Computed values

Within PBEsol, Gd2S3-type yttrium oxide (Pnma) is found to have a relative energy E_rel (reference: Ia-3 structure) of 89.53 meV/atom.